{"formula": "cyclic CCHCHCHCH adsorbed on the Ir(100) surface", "xc": "r2SCAN+rVV10//rev-vdW-DF2", "remark": "the same calculation in rev-vdW-DF2 missed its lab check", "formation energy (against CH4(g) and H2(g)) [eV]": 4.56}
{"formula": "Al(CH3CH(CH2)CH3)(acac) adsorbed on Al/Cu-terminated η2-CuAl(001) (axes b < c < a)", "case": "acac: acetylacetonate", "xc": "optB88-vdW//rev-vdW-DF2", "remark": "the same calculation in rev-vdW-DF2 missed its lab check", "formation energy (against Al(s), CH4(g), H2O(g) and H2(g)) [eV]": 3.19}
{"formula": "HCOO adsorbed at Ru(0001) with 1.3 nm⁻² of pre-adsorbed chd", "case": "1.59 nm² cell, chd: 1,3-cyclohexadiene", "xc": "rev-vdW-DF2", "remark": "this method missed its lab check on clean surfaces; the search may have missed a lower arrangement of the layer", "formation energy (against H2O(g), CH4(g) and H2(g)) [eV]": 0.60}
{"formula": "O_i in a-Ga-Zn-O (Ga:Zn = 1:2)", "case": "mean across sites, EF at CBM, reservoir ½O2", "xc": "DFT (r2SCAN)", "remark": "a learned potential made the glass; not checked against measurements, and a related check on crystals missed", "formation energy (charge 0) [eV]": 0.63, "formation energy (charge -2) [eV]": -1.60}
{"formula": "near-interface V_Si at the polar faces of 4H-SiC under nitrided SiO2", "case": "3.8 Å into the 4H-SiC from interface 2, the C face, (000-1), of 4H-SiC against nitrided SiO2, at a site bonded to 4 C, Fermi level at the VBM of 4H-SiC, against Si", "xc": "DFT (r2SCAN)", "remark": "one site in one model; not checked against measurements", "formation energy (charge -1) [eV]": 8.45, "formation energy (charge -2) [eV]": 10.48, "formation energy (charge -3) [eV]": 12.93, "formation energy (charge -4) [eV]": 15.96}
{"formula": "Sn on Ga's site near the interface of amorphous Al2O3 on amorphous InGaZnO4", "case": "0.4 Å into the amorphous InGaZnO4 from interface 2, at a site bonded to 5 O, Fermi level at the VBM of amorphous InGaZnO4, against grey Sn and α-Ga", "xc": "HISS", "remark": "one site in one model; a hybrid's energy for a metal is a doubtful reference; not checked against measurements", "formation energy (charge +1) [eV]": -2.24}
{"formula": "SiH3SiH2(ads) on Mo3Si(110) (Si-term., 3.7 N(CH3)2/nm² preadsorbed)", "case": "lateral cell area: 1.35 nm²", "xc": "rev-vdW-DF2", "remark": "this method missed its lab check on clean surfaces; the layer rearranges into a higher form than its reference, and a lower one may exist; an adsorbate has partly split; the search may have missed a lower arrangement of the layer", "formation energy (against SiH4(g) and H2(g)) [eV]": -1.51, "change in adsorption energy from the clean surface (positive if weaker) [eV]": 0.42}
{"formula": "CH3CH(CH3)NCHCH adspecies on the Al termination of Ni2Al3(10-11)", "xc": "r2SCAN+rVV10//rev-vdW-DF2", "remark": "the same calculation in rev-vdW-DF2 missed its lab check", "formation energy (against CH4(g), NH3(g) and H2(g)) [eV]": 3.30}
{"formula": "H_i in the interfacial region of GeO2 on Ge(110)", "case": "0.9 Å into the amorphous GeO2 from interface 2, bonded to 1 O at charge +1, bonded to 1 O at charge -1, Fermi level at the VBM of Ge, against H2 molecules", "xc": "DFT (r2SCAN)", "remark": "one site in one model; the H stays a proton, with its electrons on the stack's own atoms; not checked against measurements", "formation energy (charge 0) [eV]": 0.59}
{"formula": "intact O2 molecule in the interstitial space of amorphous In–Ga–Zn oxide (In/Ga/Zn = 1/1/2)", "case": "at a site beside a void where it rests at charge 0 as a triplet O2 molecule, with O bonded to Zn at 2.38 Å, Zn at 2.41 Å, and O bonded to no metal, Fermi level at the conduction band minimum, against O2 gas", "xc": "HISS", "remark": "a learned potential made the glass; not checked against measurements, and a related check on crystals missed; without dispersion; one site in one model", "formation energy (charge 0) [eV]": 1.70, "formation energy (charge -1) [eV]": 0.56, "formation energy (charge -2) [eV]": -0.57}
{"formula": "O_i point defect near the interface of a-Al2O3 on a-SiO2", "case": "d = 0.1 Å into a-SiO2 (interface 2), coordination 1 Al + 1 O for charge +1 and 3 Al for charge -2, Fermi level at the a-Al2O3 valence-band maximum, μ from O2 molecules", "xc": "hybrid DFT (HSE06)", "remark": "one site in one model; not converged with the cell's size; not checked against measurements", "formation energy (charge +1) [eV]": -0.65}
{"formula": "As vacancy near the interface of Al2O3 on cation-terminated In0.5Ga0.5As(001)", "case": "7.9 Å into the In0.5Ga0.5As from interface 1, the upper cation-terminated (001) face of In0.5Ga0.5As against Al2O3, at a site bonded to 2 Ga + 2 In, Fermi level at the VBM of In0.5Ga0.5As, against grey As", "xc": "DFT (r2SCAN)", "remark": "one site in one model; not checked against measurements", "formation energy (charge +1) [eV]": 2.39, "formation energy (charge 0) [eV]": 2.88, "formation energy (charge -2) [eV]": 4.20}
{"formula": "Hf(HF)NF adsorbed on Hf/N-terminated HfN(100)", "xc": "RPBE//rev-vdW-DF2", "remark": "the same calculation in rev-vdW-DF2 missed its lab check; some starts fell apart, so it may be short-lived", "formation energy (against Hf(s), HF(g), NH3(g) and H2(g)) [eV]": -2.22}
{"formula": "Zn on Al's site near the interface of amorphous Al2O3 on amorphous In3GaZn2O8", "case": "0.3 Å into the amorphous Al2O3 from interface 1, at a site bonded to 4 O, Fermi level at the VBM of amorphous In3GaZn2O8, against hcp Zn and fcc Al", "xc": "DFT (r2SCAN)", "remark": "one site in one model; not checked against measurements", "formation energy (charge 0) [eV]": 5.66, "formation energy (charge -1) [eV]": 5.92}
{"formula": "missing N atom near the interface of an Al2SiO5 film on GaN(0001)", "case": "0.8 Å into the GaN from interface 2, the N face, (000-1), of GaN against Al2SiO5, at a site bonded to 3 Ga + 1 Si, Fermi level at the VBM of GaN, against N2 molecules", "xc": "hybrid DFT (HSE06)", "remark": "one site in one model; not converged with the cell's size; not checked against measurements", "formation energy (charge -3) [eV]": 15.27}
{"formula": "O_i point defect near the interface of a-SiO2 on a-InGaZnO4", "case": "1.8 Å into the amorphous InGaZnO4 from interface 1, bonded to 1 In + 1 Si + 1 Zn at charge +2, bonded to 1 In + 1 Si + 1 Zn at charge -2, Fermi level at the VBM of amorphous InGaZnO4, against O2 molecules", "xc": "hybrid DFT (HSE06)", "remark": "one site in one model; the defect moves or rebonds away from this site; not converged with the cell's size; its depth differs with its charge; not checked against measurements", "formation energy (charge +2) [eV]": -1.70}
{"formula": "interstitial H at the interface between SiO2 and Si0.5Ge0.5(001) strained to the Si lattice", "case": "5.4 Å into the amorphous SiO2 from interface 1, bonded to 1 O at charge +1, bonded to 1 Si at charge -1, Fermi level at the VBM of Si0.5Ge0.5, against H2 molecules", "xc": "HISS", "remark": "one site in one model; not checked against measurements", "formation energy (charge 0) [eV]": 2.28}
{"formula": "Ti on Si's site near the interface of SiO2 on Si(001) (model 3)", "case": "1.6 Å into the amorphous SiO2 from interface 2, at a site bonded to 4 O, Fermi level at the VBM of Si, against hcp Ti and Si", "xc": "HISS", "remark": "one site in one model; a hybrid's energy for a metal is a doubtful reference; not checked against measurements", "formation energy (charge 0) [eV]": -0.76}
{"formula": "O_i in the interfacial region of Al2O3 on Si(001)", "case": "0.7 Å into the Si from interface 2, the lower (001) face of Si against Al2O3, bonded to 2 Si at charge 0, Fermi level at the VBM of Si, against O2 molecules", "xc": "DFT (r2SCAN)", "remark": "one site in one model; not checked against measurements", "formation energy (charge 0) [eV]": -4.00}
{"formula": "COOH on Mo(321) with preadsorbed ethylbenzene (1.2 molecules/nm²)", "case": "1.67 nm² cell, PhEt: ethylbenzene", "xc": "RPBE//rev-vdW-DF2", "remark": "the same calculation in rev-vdW-DF2 missed its lab check on clean surfaces", "formation energy (against H2O(g), CH4(g) and H2(g)) [eV]": 1.19}
{"formula": "V_Si near the Si4O5N2/Si(001) interface", "case": "distance to interface 1: 7.7 Å, within Si, site coordination: 4 Si, Fermi level: Si VBM, reference phase: Si", "xc": "HISS", "remark": "one site in one model; a broken-symmetry spin state; not checked against measurements", "formation energy (charge 0) [eV]": 4.27}
{"formula": "single aluminum vacancy near the interface of fully strained Al0.5Ga0.5N on (0001)-oriented GaN", "case": "1.0 Å into the Al0.5Ga0.5N from interface 2, the N face, (000-1), of GaN against Al0.5Ga0.5N, at a site bonded to 4 N, Fermi level at the VBM of GaN, against fcc Al", "xc": "hybrid DFT (HSE06)", "remark": "one site in one model; the defect moves or rebonds away from this site; not converged with the cell's size; a hybrid's energy for a metal is a doubtful reference; not checked against measurements", "formation energy (charge +4) [eV]": 7.45, "formation energy (charge +3) [eV]": 7.42}
{"formula": "Mo(CO)4 adsorbed on tetragonal MoSi2(110) with mixed Mo/Si termination", "xc": "RPBE//rev-vdW-DF2", "remark": "the same calculation in rev-vdW-DF2 missed its lab check; a ligand is bound by another atom than usual", "formation energy (against Mo(s), CH4(g), H2O(g) and H2(g)) [eV]": 6.96}
{"formula": "a Si vacancy near the interface of HfO2/SiO2 on Si(001)", "case": "3.0 Å into the Si from interface 1, the upper (001) face of Si against SiO2, at a site bonded to 4 Si, Fermi level at the VBM of Si, against Si", "xc": "hybrid DFT (HSE06)", "remark": "one site in one model; not converged with the cell's size; not checked against measurements", "formation energy (charge -2) [eV]": 5.78}
{"formula": "OH on the hfac-covered Rh(211) surface (1.7 hfac nm⁻²)", "case": "1.78 nm² cell, hfac: hexafluoroacetylacetonate", "xc": "RPBE//rev-vdW-DF2", "remark": "the same calculation in rev-vdW-DF2 missed its lab check on clean surfaces; the layer has a lower arrangement that the search missed; the search may have missed a lower arrangement of the layer", "formation energy (against H2O(g) and H2(g)) [eV]": -0.20}
{"formula": "In on Hf's site near the interface of amorphous HfO2 on amorphous InGa3Zn2O8", "case": "2.2 Å into the amorphous HfO2 from interface 2, at a site bonded to 6 O, Fermi level at the VBM of amorphous InGa3Zn2O8, against tetragonal In and hcp Hf", "xc": "HISS", "remark": "one site in one model; a hybrid's energy for a metal is a doubtful reference; not checked against measurements", "formation energy (charge +1) [eV]": 6.08, "formation energy (charge 0) [eV]": 8.03, "formation energy (charge -1) [eV]": 9.45}
{"formula": "Cu(CH3N(CH3)CH2C(CH3)O) adsorbed on Al/Cu-terminated θ-CuAl2(101)", "xc": "optB88-vdW//rev-vdW-DF2", "remark": "the same calculation in rev-vdW-DF2 missed its lab check", "formation energy (against Cu(s), CH4(g), H2O(g), NH3(g) and H2(g)) [eV]": 3.41}
{"formula": "V_Si near the Si2N2O/Si(001) interface", "case": "distance to interface 2: 5.0 Å, within Si, site coordination: 4 Si, Fermi level: Si VBM, reference phase: Si", "xc": "DFT (r2SCAN)", "remark": "one site in one model; a nearby site is lower; a lower state of another sort isn't counted; its rebonding leaves an atom further out short of a bond; not converged with the cell's size; not checked against measurements", "formation energy (charge +1) [eV]": 3.38}
{"formula": "oxygen interstitial (O_i) in the vicinity of the monolayer MoS2/a-HfO2 interface", "case": "0.1 Å into the monolayer MoS2 from interface 1, bonded to 1 S at charge 0, bonded to 1 H + 1 Hf at charge -2, Fermi level at the VBM of monolayer MoS2, against O2 molecules", "xc": "HISS", "remark": "one site in one model; the defect moves or rebonds away from this site; not checked against measurements", "formation energy (charge -2) [eV]": 2.66}
{"formula": "SiH3SiHSiH3(ads) on Si-terminated t-WSi2(112) (W precoverage = 18.5 nm⁻²)", "case": "lateral cell area: 1.24 nm²", "xc": "optB88-vdW//rev-vdW-DF2", "remark": "the same calculation in rev-vdW-DF2 missed its lab check on clean surfaces; an adsorbate has partly split; an adsorbed state may be short-lived; the layer is metastable", "formation energy (against SiH4(g) and H2(g)) [eV]": -5.11, "change in adsorption energy from the clean surface (positive if weaker) [eV]": -3.95}
{"formula": "AlBrCl at Al-terminated ZrAl3(110) (D0₂₃ phase)", "xc": "RPBE//rev-vdW-DF2", "remark": "the same calculation in rev-vdW-DF2 missed its lab check", "formation energy (against Al(s), HBr(g), HCl(g) and H2(g)) [eV]": -2.89}
{"formula": "SiBrN(CH3)2 adsorbed on Si-terminated C49-TiSi2(021) (axes a < c < b)", "xc": "RPBE//rev-vdW-DF2", "remark": "the same calculation in rev-vdW-DF2 missed its lab check", "formation energy (against CH4(g), NH3(g), SiH4(g), HBr(g) and H2(g)) [eV]": 1.08}